Task: estimate the r2SCAN result for La2Ge [I4/mmm].
Answer: ρ_calc 6.37 g/cm^3, formation energy ΔEcp relative to the most competing phases 40 meV atom⁻¹, cohesive energy (E_coh) 4.64 eV atom⁻¹ and electronic DOS g(EF) 0.87 per eV per atom